DFT results

| Formula | Space group | System | Theory | Remark | Result |
|---|---|---|---|---|---|
| AlCa₃O | No. 221 | uniaxial strain ∥ [110]: -1% | r2SCAN | doubtful: the k-mesh, or the interpolation on it, may be too coarse; without LO-TO splitting | highest phonon wavenumber at q = 0 (without LO–TO splitting) 297 cm-1 |
| PdRb₂H₂ | No. 139 | - | PBEsol | doubtful | static dielectric constant 10.0 |